Relaxed structures from a DFT study of interstitial O near the interface of SiO2 on Si(001)

They can include metastable forms and reference structures, such as a clean host or a free molecule. Learned potentials proposed many of the starting structures, and made any amorphous part.

A periodic cell (H6O87Si166, charge -1, net moment 1 μB), relaxed in r2SCAN:
259
Lattice="12.1738 0 0 0 12.1738 0 -0.3008 0.1299 29.8115" pbc="T T T"
O 5.982 6.064 0.095
Si 9.356 11.241 0.126
O 3.814 1.385 0.202
Si 2.464 8.945 0.407
Si 2.265 0.917 0.546
O 10.411 10.073 0.476
Si 4.497 5.549 0.643
Si 11.734 7.671 0.627
Si 7.111 10.563 0.633
Si 5.291 1.918 0.694
Si 11.906 3.897 0.73
Si 7.467 6.607 0.679
Si 9.559 3.273 0.89
O 9.888 0.292 1.023
Si 2.321 10.976 1.681
Si 3.519 7.334 1.822
Si 6.111 0.078 1.927
Si 1.117 2.428 1.95
Si 7.201 8.583 1.93
Si 10.909 9.419 1.923
Si 8.414 4.954 2.038
Si 12.103 5.86 1.974
Si 4.823 3.73 2.069
Si 9.661 1.391 2.222
Si 4.168 11.558 3.146
Si 5.323 8.005 3.238
Si 0.509 10.414 3.16
Si 2.917 3.137 3.312
Si 1.759 6.638 3.252
Si 9.037 9.089 3.329
Si 7.802 0.687 3.435
Si 6.64 4.28 3.412
Si 10.249 5.55 3.383
Si 11.579 1.783 3.451
Si 1.117 8.545 4.538
Si 3.537 1.217 4.562
Si 5.984 6.175 4.641
Si 4.746 9.799 4.628
Si 10.872 3.677 4.694
Si 2.355 4.914 4.719
Si 8.434 10.958 4.668
Si 12.118 12.106 4.721
Si 7.197 2.478 4.792
Si 9.644 7.338 4.756
Si 1.77 0.609 6.018
Si 5.321 1.831 6.022
Si 0.513 4.306 6.05
Si 4.189 5.528 6.036
Si 11.513 7.971 6.016
Si 2.921 9.152 5.971
Si 6.585 10.363 6.011
Si 10.252 11.555 6.047
Si 9.057 3.073 6.08
Si 7.79 6.729 6.056
Si 9.657 1.229 7.398
Si 1.13 2.453 7.368
Si 4.758 3.676 7.375
Si 8.416 4.902 7.415
Si 12.087 6.138 7.389
Si 3.553 7.352 7.374
Si 7.189 8.551 7.402
Si 10.866 9.752 7.418
Si 2.346 10.962 7.373
Si 5.972 12.19 7.375
Si 7.807 0.636 8.729
Si 11.48 1.86 8.746
Si 2.94 3.079 8.74
Si 1.735 6.73 8.744
Si 4.155 11.572 8.744
Si 6.578 4.275 8.751
Si 10.256 5.523 8.75
Si 5.372 7.936 8.764
Si 9.024 9.129 8.764
Si 0.519 10.395 8.755
Si -0.09 0.053 10.118
Si 3.54 1.245 10.093
Si 7.205 2.459 10.104
Si 10.882 3.698 10.108
Si 2.35 4.903 10.111
Si 5.966 6.094 10.134
Si 9.621 7.301 10.144
Si 1.104 8.55 10.094
Si 4.763 9.762 10.117
Si 8.409 10.981 10.079
Si 5.367 1.847 11.445
Si 9.035 3.105 11.447
Si 2.924 9.142 11.449
Si 10.231 11.595 11.426
Si 1.728 0.668 11.491
Si 0.55 4.285 11.48
Si 4.142 5.505 11.519
Si 7.789 6.676 11.514
Si 11.468 7.923 11.464
Si 6.591 10.395 11.453
Si 9.62 1.262 12.758
Si 4.772 3.646 12.836
Si -0.04 6.109 12.83
Si 7.16 8.554 12.789
Si 10.815 9.761 12.774
Si 2.305 10.964 12.776
Si 5.971 12.22 12.82
Si 1.156 2.492 12.901
Si 8.422 4.854 12.919
Si 3.504 7.352 12.863
Si 11.418 1.851 14.132
Si 8.97 9.19 14.121
Si 0.474 10.334 14.11
Si 4.12 11.555 14.131
Si 7.797 0.749 14.153
Si 10.337 5.514 14.191
Si 5.34 8.002 14.172
Si 3.033 3.026 14.3
Si 6.538 4.232 14.272
Si 1.724 6.716 14.293
Si 9.711 7.402 15.449
Si 8.355 11.067 15.42
Si -0.142 12.168 15.425
Si 10.711 3.599 15.537
Si 5.995 6.196 15.474
Si 3.568 1.107 15.621
Si 2.58 4.931 15.625
Si 1.04 8.578 15.601
Si 4.738 9.799 15.577
Si 7.061 2.376 15.741
O 11.903 3.594 16.683
Si 7.936 6.595 16.662
Si 10.245 11.442 16.73
Si 1.737 0.187 16.799
Si 6.442 10.916 16.766
Si 8.757 3.538 16.873
Si 11.227 8.475 16.899
Si 2.792 9.437 16.878
Si 5.512 1.004 16.99
Si 4.362 5.646 17.03
Si 1.028 4.391 17.22
O 8.229 5.067 17.178
O 10.698 9.965 17.286
O 2.268 10.911 17.389
O 0.582 5.871 17.703
H 4.833 4.438 17.776
H 9.987 0.152 17.897
O 7.82 7.616 17.932
O 1.243 1.008 18.12
O 3.057 8.503 18.223
O 6.925 10.174 18.169
O 9.203 3.085 18.391
O 11.303 7.836 18.405
O 1.54 3.601 18.546
Si 4.141 7.369 18.676
Si 7.037 8.698 18.826
O 10.461 5.4 18.926
Si 11.748 6.364 18.862
O 5.529 8.146 19.011
Si 4.752 1.212 19.247
Si 1.733 2.125 19.171
O 3.311 1.947 19.447
Si 9.712 4.111 19.545
O 4.581 11.876 19.871
O 5.777 2.06 20.177
O 0.392 6.378 20.232
O 3.735 6.745 20.15
O 7.855 8.819 20.215
O 10.787 3.332 20.435
O 8.478 4.657 20.422
O 0.852 1.939 20.517
H 2.24 11.076 20.502
O 6.106 5.717 20.757
Si 3.568 11.343 21.048
O 8.121 1.508 21.14
O 8.733 11.146 21.121
O 10.671 0.814 21.193
Si 11.579 2.167 21.195
H 2.413 7.995 21.176
Si 4.743 6.341 21.376
Si 6.649 2.032 21.533
Si 7.322 4.941 21.489
Si 8.119 9.709 21.537
Si 9.176 0.413 21.681
Si 0.526 6.971 21.715
O 4.153 9.99 21.712
O 1.721 8.047 21.843
O 6.779 3.54 22.101
O 11.309 7.689 22.091
O 3.468 0.304 22.202
O 5.132 7.652 22.233
O 4.039 5.213 22.293
O 6.701 9.851 22.292
O 9.165 9.049 22.56
Si 5.248 9.22 22.603
O 5.95 1.103 22.676
O 11.785 2.676 22.717
O 0.747 5.685 22.671
O 7.809 5.865 22.732
Si 4.411 1.127 23.215
O 3.93 2.665 23.155
O 9.982 4.589 23.216
O 9.062 0.455 23.297
Si 10.373 8.26 23.258
Si 3.894 4.215 23.559
Si 11.005 3.514 23.857
Si 8.955 5.663 23.86
O 9.734 7.05 24.136
Si 1.082 5.291 24.191
O 11.276 9.173 24.25
O 5.013 9.413 24.202
O 2.463 4.48 24.25
O 11.339 0.241 24.465
Si 9.878 0.913 24.604
O 4.291 0.458 24.695
O 10.092 2.509 24.731
O 5.047 4.503 24.668
O -0.082 4.307 24.758
O 1.735 11.987 24.97
O 1.169 6.645 25.053
O 4.814 7.042 25.13
O 8.357 5.112 25.247
Si 5.455 8.488 25.462
O 7.083 8.475 25.613
Si 0.258 12.157 25.612
Si 3.126 12.276 25.767
O 9.107 0.432 25.915
Si 4.94 5.606 25.851
Si 11.194 9.386 25.863
O 9.604 9.425 26.14
O -0.218 10.757 26.316
Si 1.14 7.373 26.493
O 2.282 8.521 26.501
O 0.343 1.322 26.558
O 11.886 8.136 26.642
Si 8.079 9.259 26.635
O 2.937 1.391 26.739
Si 7.741 5.072 26.736
O 3.658 5.243 26.742
O 3.351 10.999 26.728
O 6.265 5.729 26.755
O 7.46 10.749 26.801
O 4.839 8.956 26.889
O 7.463 3.548 27.176
Si 8.284 12.088 27.185
Si 3.346 9.474 27.262
Si 1.58 1.923 27.463
O 1.759 3.545 27.614
O 1.394 6.21 27.611
O 7.266 1.033 27.73
O 8.727 5.884 27.737
Si 2.482 5.002 27.816
O 8.155 8.472 28.041
Si 7.28 2.507 28.394
O 9.315 11.722 28.371
Si 8.737 7.145 28.795
O 3.028 9.381 28.845
O 1.278 1.2 28.88
H -0.169 4.261 29.13
O 5.885 2.6 29.225
H 6.035 10.487 29.192
O 8.556 2.779 29.34
O 3.182 5.144 29.266
O 10.273 7.418 29.305
O 0.67 8.453 29.797

A periodic cell (H6O87Si166), relaxed in r2SCAN:
259
Lattice="12.1738 0 0 0 12.1738 0 -0.3008 0.1299 29.8115" pbc="T T T"
O 0.972 8.325 -0.002
O 5.982 6.066 0.102
Si 9.37 11.245 0.117
O 3.817 1.39 0.207
Si 2.467 8.948 0.403
Si 2.268 0.923 0.538
O 10.435 10.088 0.476
Si 4.491 5.55 0.634
Si 11.734 7.672 0.626
Si 7.127 10.563 0.635
Si 5.292 1.926 0.7
Si 11.92 3.907 0.727
Si 7.468 6.615 0.674
Si 9.572 3.285 0.89
O 9.895 0.304 1.009
Si 2.338 10.981 1.677
Si 3.531 7.34 1.82
Si 6.127 0.083 1.921
Si 1.13 2.437 1.946
Si 7.217 8.586 1.934
Si 10.923 9.428 1.921
Si 8.429 4.966 2.035
Si 12.117 5.866 1.977
Si 4.831 3.739 2.073
Si 9.679 1.396 2.214
Si 4.19 11.561 3.143
Si 5.339 8.008 3.239
Si 0.534 10.414 3.158
Si 2.932 3.141 3.317
Si 1.78 6.639 3.255
Si 9.057 9.094 3.327
Si 7.821 0.692 3.428
Si 11.599 1.783 3.445
Si 6.658 4.285 3.408
Si 10.266 5.557 3.382
Si 1.146 8.549 4.538
Si 3.566 1.22 4.56
Si 6.013 6.182 4.64
Si 4.772 9.806 4.626
Si 10.9 3.682 4.688
Si 2.384 4.92 4.722
Si 8.464 10.966 4.662
Si -0.022 12.109 4.713
Si 7.227 2.484 4.785
Si 9.676 7.347 4.755
Si 1.802 0.608 6.016
Si 5.355 1.836 6.016
Si 0.542 4.307 6.046
Si 4.223 5.532 6.038
Si 11.546 7.973 6.016
Si 2.951 9.157 5.968
Si 6.619 10.373 6.003
Si 10.292 11.554 6.034
Si 9.091 3.075 6.071
Si 7.825 6.741 6.053
Si 9.711 1.229 7.378
Si 1.171 2.456 7.365
Si 4.804 3.68 7.377
Si 8.459 4.909 7.404
Si -0.048 6.139 7.388
Si 3.593 7.36 7.376
Si 7.236 8.569 7.401
Si 10.907 9.76 7.415
Si 2.38 10.965 7.38
Si 6.012 12.198 7.373
Si 7.87 0.632 8.704
Si 11.525 1.859 8.741
Si 2.986 3.082 8.736
Si 6.634 4.277 8.746
Si 10.298 5.525 8.746
Si 1.778 6.732 8.745
Si 4.196 11.574 8.741
Si 5.421 7.952 8.755
Si 9.074 9.148 8.771
Si 0.554 10.396 8.762
Si -0.046 0.06 10.123
Si 3.59 1.247 10.086
Si 7.298 2.452 10.073
Si 10.932 3.697 10.102
Si 2.403 4.906 10.104
Si 6.028 6.109 10.112
Si 9.671 7.307 10.136
Si 1.145 8.549 10.098
Si 4.815 9.773 10.114
Si 8.47 11.005 10.094
Si 5.469 1.819 11.385
Si 2.976 9.141 11.438
Si 1.774 0.673 11.49
Si 9.1 3.104 11.46
Si 0.601 4.285 11.47
Si 4.214 5.511 11.49
Si 7.848 6.684 11.505
Si 11.505 7.923 11.473
Si 6.646 10.407 11.454
Si 10.285 11.634 11.464
Si 4.93 3.635 12.735
Si 6.037 0.057 12.827
Si 9.712 1.31 12.835
Si 0.006 6.097 12.83
Si 3.569 7.351 12.848
Si 7.225 8.562 12.778
Si 10.854 9.771 12.776
Si 2.364 10.965 12.767
Si 1.234 2.511 12.902
Si 8.492 4.868 12.913
Si 5.408 8.006 14.15
Si 9.01 9.212 14.135
Si 0.527 10.329 14.089
Si 4.173 11.563 14.127
Si 7.854 0.766 14.187
Si 11.527 1.921 14.232
Si 3.212 3.016 14.15
Si 10.385 5.513 14.207
Si 6.62 4.231 14.258
Si 1.784 6.697 14.267
Si 6.04 6.191 15.446
Si 9.748 7.408 15.443
Si -0.087 12.155 15.416
Si 2.742 4.884 15.492
Si 8.383 11.079 15.467
Si 3.602 1.133 15.589
Si 1.086 8.554 15.563
Si 4.805 9.797 15.552
Si 10.803 3.68 15.67
Si 7.107 2.402 15.774
O 1.697 3.896 16.301
Si 7.967 6.612 16.657
Si 10.308 11.433 16.738
Si 1.788 0.141 16.788
Si 2.857 9.385 16.818
Si 6.443 10.957 16.807
Si 8.808 3.562 16.934
Si 11.284 8.456 16.887
Si 5.491 1.069 17.021
Si 4.405 5.626 17.007
Si 0.38 4.132 17.182
O 8.275 5.096 17.198
O 10.773 9.952 17.268
O 2.365 10.866 17.306
O 0.4 5.696 17.629
H 4.903 4.405 17.713
H 10.079 0.143 17.912
O 7.826 7.672 17.889
O 1.249 0.787 18.184
O 3.085 8.453 18.165
O 6.882 10.198 18.211
O 11.367 7.812 18.386
O 9.215 3.107 18.459
O 0.64 3.289 18.543
Si 4.162 7.329 18.654
Si 7.029 8.706 18.831
Si 11.737 6.327 18.869
O 5.538 8.114 19.014
O 10.413 5.433 19.071
Si 4.509 1.397 19.219
Si 1.468 2.042 19.163
O 3.087 2.243 19.274
Si 9.675 4.117 19.653
O 4.236 12.063 19.804
O 3.706 6.702 20.105
O 5.54 2.171 20.209
O 0.47 6.365 20.185
O 7.851 8.808 20.215
O 8.398 4.629 20.475
O 0.75 1.776 20.591
O 10.73 3.337 20.563
H 2.092 10.967 20.606
O 6.056 5.728 20.808
O 7.936 1.472 21.077
H 2.405 7.993 21.134
Si 3.416 11.388 21.058
O 10.52 0.818 21.213
O 8.627 11.148 21.168
Si 11.493 2.116 21.269
Si 4.669 6.341 21.381
Si 6.49 2.042 21.514
Si 7.249 4.926 21.546
Si 8.099 9.675 21.557
Si 9.021 0.439 21.692
Si 0.55 6.939 21.689
O 4.207 10.112 21.664
O 1.756 8.001 21.844
O 6.686 3.523 22.136
O 11.331 7.663 22.053
O 3.288 0.338 22.219
O 4.989 7.686 22.205
O 3.962 5.218 22.301
O 6.7 9.75 22.345
O 9.201 9.036 22.528
O 5.807 1.071 22.628
Si 5.193 9.24 22.591
O 0.733 5.654 22.655
O 11.74 2.606 22.791
O 7.757 5.843 22.782
Si 4.285 1.127 23.21
O 3.848 2.676 23.174
O 9.948 4.559 23.212
Si 10.397 8.234 23.228
O 8.932 0.562 23.306
Si 3.839 4.226 23.576
Si 10.963 3.5 23.893
Si 8.944 5.649 23.866
O 9.744 7.029 24.101
Si 1.04 5.297 24.194
O 11.287 9.144 24.236
O 4.933 9.421 24.189
O 2.427 4.503 24.298
O 11.23 0.236 24.481
Si 9.783 0.943 24.618
O 4.207 0.441 24.681
O 5.016 4.509 24.662
O 10.044 2.529 24.796
O -0.124 4.318 24.768
O 1.103 6.665 25.036
O 1.647 12.003 24.959
O 4.786 7.044 25.135
O 8.38 5.113 25.273
Si 5.406 8.503 25.445
O 7.034 8.494 25.592
Si 0.173 12.165 25.612
Si 11.157 9.378 25.843
Si 3.042 12.274 25.754
O 9.005 0.448 25.917
Si 4.926 5.607 25.851
O 9.56 9.427 26.083
O 11.899 10.755 26.312
Si 1.092 7.373 26.486
O 2.237 8.517 26.501
O 0.277 1.324 26.573
Si 8.048 9.255 26.613
O 2.877 1.395 26.721
Si 7.735 5.057 26.745
O 6.261 5.719 26.744
O 11.839 8.137 26.652
O 3.268 11.003 26.721
O 3.655 5.24 26.761
O 7.423 10.735 26.835
O 4.796 8.979 26.871
O 7.453 3.529 27.176
Si 3.3 9.478 27.248
Si 8.241 12.08 27.206
Si 1.53 1.928 27.457
O 1.729 3.548 27.621
O 1.368 6.205 27.596
O 7.238 1.015 27.799
Si 2.462 5.003 27.813
O 8.715 5.852 27.767
O 8.159 8.448 28.008
Si 7.276 2.511 28.411
O 9.312 11.715 28.36
Si 8.735 7.139 28.788
O 3.014 9.382 28.84
O 1.262 1.205 28.885
H -0.157 4.278 29.129
O 5.885 2.634 29.248
H 6.042 10.475 29.202
O 8.558 2.795 29.347
O 3.157 5.154 29.273
O 10.266 7.415 29.317

A periodic cell (H6O87Si166), relaxed in r2SCAN:
259
Lattice="12.1738 0 0 0 12.1738 0 -0.3008 0.1299 29.8115" pbc="T T T"
O 0.974 8.333 0
O 5.988 6.078 0.103
Si 9.371 11.247 0.123
O 3.821 1.393 0.211
Si 2.471 8.948 0.408
Si 2.274 0.924 0.548
O 10.431 10.085 0.48
Si 4.501 5.556 0.638
Si 11.737 7.678 0.627
Si 7.126 10.57 0.631
Si 5.3 1.928 0.693
Si 11.92 3.91 0.725
Si 7.473 6.624 0.677
Si 9.573 3.286 0.89
O 9.899 0.301 1.02
Si 2.335 10.983 1.682
Si 3.529 7.342 1.823
Si 6.125 0.087 1.919
Si 1.129 2.441 1.946
Si 7.213 8.596 1.933
Si 10.921 9.43 1.925
Si 8.43 4.971 2.03
Si 12.116 5.87 1.975
Si 4.836 3.741 2.067
Si 9.676 1.4 2.217
Si 4.185 11.569 3.142
Si 5.334 8.018 3.237
Si 0.525 10.424 3.162
Si 2.93 3.152 3.309
Si 1.774 6.648 3.255
Si 9.05 9.103 3.328
Si 7.815 0.7 3.426
Si 11.595 1.794 3.445
Si 6.658 4.294 3.401
Si 10.263 5.564 3.379
Si 1.137 8.558 4.539
Si 3.555 1.231 4.551
Si 6.004 6.188 4.632
Si 4.762 9.815 4.624
Si 10.892 3.691 4.685
Si 2.375 4.928 4.717
Si 8.451 10.975 4.661
Si -0.04 12.12 4.716
Si 7.22 2.497 4.777
Si 9.665 7.353 4.752
Si 1.788 0.622 6.007
Si 5.343 1.856 6
Si 0.533 4.319 6.041
Si 4.213 5.545 6.028
Si 7.812 6.744 6.045
Si 11.532 7.986 6.013
Si 2.94 9.17 5.968
Si 6.604 10.384 6.001
Si 10.266 11.573 6.039
Si 9.08 3.086 6.065
Si 5.997 0.048 7.354
Si 9.677 1.248 7.39
Si 1.155 2.467 7.359
Si 4.787 3.693 7.366
Si 8.445 4.914 7.398
Si -0.065 6.15 7.382
Si 3.579 7.367 7.371
Si 7.216 8.569 7.389
Si 10.886 9.773 7.408
Si 2.365 10.983 7.372
Si 7.824 0.661 8.719
Si 11.505 1.874 8.732
Si 2.97 3.097 8.727
Si 6.615 4.285 8.734
Si 10.28 5.535 8.741
Si 1.76 6.744 8.735
Si 0.534 10.418 8.748
Si 4.184 11.615 8.72
Si 5.405 7.957 8.753
Si 9.048 9.15 8.754
Si -0.066 0.079 10.114
Si 3.57 1.273 10.089
Si 7.223 2.478 10.105
Si 10.906 3.704 10.097
Si 2.375 4.914 10.095
Si 6.016 6.104 10.107
Si 9.649 7.318 10.127
Si 1.127 8.57 10.073
Si 4.811 9.813 10.068
Si 8.437 11.009 10.065
Si 9.063 3.104 11.441
Si 2.967 9.217 11.369
Si 6.621 10.428 11.437
Si 10.255 11.621 11.419
Si 1.75 0.711 11.485
Si 5.387 1.876 11.462
Si 0.574 4.29 11.467
Si 4.188 5.52 11.471
Si 7.832 6.686 11.506
Si 11.492 7.934 11.451
Si 3.607 7.434 12.72
Si 10.85 9.783 12.749
Si 2.347 11.006 12.743
Si 6.009 0.067 12.834
Si 9.643 1.273 12.775
Si -0.001 6.115 12.807
Si 7.21 8.584 12.757
Si 1.166 2.516 12.926
Si 4.765 3.682 12.852
Si 8.469 4.851 12.908
Si 1.853 6.816 14.1
Si 5.383 8.043 14.116
Si 9.011 9.208 14.095
Si 0.518 10.368 14.061
Si 4.14 11.597 14.123
Si 7.839 0.743 14.19
Si 11.434 1.842 14.172
Si 6.565 4.243 14.245
Si 10.398 5.471 14.196
Si 3.008 3.104 14.352
Si 6.038 6.232 15.406
Si 9.743 7.384 15.371
Si -0.124 12.135 15.443
Si 1.136 8.589 15.475
Si 4.775 9.822 15.538
Si 8.41 11.048 15.467
Si 3.561 1.138 15.624
Si 10.667 3.547 15.602
Si 2.643 5.155 15.557
Si 7.025 2.384 15.74
O 1.329 5.205 16.536
Si 7.961 6.643 16.612
Si 1.757 0.172 16.804
Si 11.356 8.327 16.761
Si 2.84 9.426 16.833
Si 6.454 10.932 16.766
Si 10.335 11.286 16.788
O 11.708 3.434 16.89
Si 8.678 3.562 16.88
Si 5.492 1.011 17.003
Si 4.444 5.672 16.995
O 8.208 5.114 17.14
O 10.824 9.787 17.276
O 2.311 10.891 17.355
Si 0.532 4.428 17.694
H 4.889 4.416 17.673
O 7.821 7.689 17.852
H 10.108 12.113 18.001
O 1.261 0.954 18.143
O 11.592 7.476 18.12
O 3.099 8.473 18.161
O 6.885 10.202 18.186
O 9.09 3.124 18.404
O 1.528 3.545 18.61
Si 4.182 7.356 18.665
Si 7.045 8.717 18.817
Si 11.666 6.063 18.9
O 5.556 8.133 19.045
Si 1.72 2.063 19.217
O 10.153 5.54 19.178
Si 4.747 1.201 19.281
O 3.299 1.918 19.492
Si 9.573 4.091 19.621
O 4.584 11.863 19.894
O 3.712 6.722 20.113
O 5.769 2.057 20.199
O 0.358 6.304 20.232
O 7.9 8.82 20.181
O 10.788 3.31 20.332
O 0.808 1.861 20.538
H 2.235 11.049 20.466
O 8.336 4.439 20.567
O 6.035 5.667 20.797
Si 3.547 11.319 21.05
H 2.368 7.957 21.106
O 8.629 11.181 21.095
O 10.6 0.816 21.197
O 8.082 1.56 21.236
Si 11.527 2.153 21.174
Si 4.666 6.308 21.383
Si 8.105 9.709 21.517
Si 6.582 2.022 21.596
Si 7.199 4.878 21.592
Si 9.113 0.413 21.706
Si 0.497 6.931 21.703
O 4.135 9.969 21.71
O 1.697 8.006 21.795
O 11.288 7.664 22.082
O 3.403 0.269 22.211
O 6.608 3.51 22.233
O 5.048 7.614 22.243
O 3.939 5.184 22.29
O 6.684 9.762 22.27
O 9.2 9.111 22.526
Si 5.216 9.18 22.598
O 5.883 1.035 22.682
O 11.722 2.708 22.678
O 0.724 5.669 22.687
O 7.721 5.846 22.783
Si 4.347 1.09 23.226
O 3.875 2.63 23.168
O 9.948 4.629 23.196
Si 10.365 8.272 23.239
O 9.032 0.379 23.322
Si 3.835 4.184 23.565
Si 10.946 3.529 23.831
Si 8.917 5.685 23.864
O 9.67 7.088 24.11
Si 1.042 5.268 24.207
O 11.282 9.16 24.243
O 5.001 9.399 24.197
O 2.413 4.44 24.279
O 11.322 0.275 24.472
Si 9.845 0.911 24.601
O 4.255 0.429 24.708
O 10.013 2.516 24.672
O 5 4.495 24.656
O -0.14 4.293 24.757
O 1.705 11.991 24.984
O 1.138 6.619 25.074
O 4.805 7.035 25.135
O 8.373 5.121 25.268
Si 5.442 8.482 25.461
O 7.069 8.471 25.62
Si 0.229 12.168 25.623
Si 4.92 5.593 25.844
Si 3.094 12.267 25.784
O 9.097 0.457 25.935
Si 11.182 9.384 25.853
O 9.591 9.425 26.118
O -0.249 10.763 26.313
Si 1.119 7.365 26.502
O 2.268 8.507 26.508
O 0.319 1.327 26.58
O 11.871 8.14 26.649
Si 8.072 9.262 26.628
Si 7.734 5.068 26.743
O 3.64 5.245 26.747
O 6.248 5.698 26.748
O 3.314 10.994 26.749
O 2.918 1.389 26.751
O 7.455 10.752 26.803
O 4.825 8.959 26.885
O 7.479 3.538 27.179
Si 8.28 12.089 27.193
Si 3.33 9.464 27.261
Si 1.563 1.927 27.472
O 1.746 3.547 27.632
O 1.377 6.212 27.634
O 7.265 1.024 27.766
Si 2.47 5.005 27.823
O 8.707 5.884 27.756
O 8.164 8.484 28.04
Si 7.29 2.509 28.402
O 9.322 11.716 28.37
Si 8.737 7.157 28.793
O 1.272 1.204 28.894
O 3.031 9.368 28.85
H -0.158 4.282 29.127
O 5.895 2.62 29.235
H 6.045 10.486 29.194
O 8.566 2.786 29.35
O 3.181 5.15 29.273
O 10.273 7.421 29.315
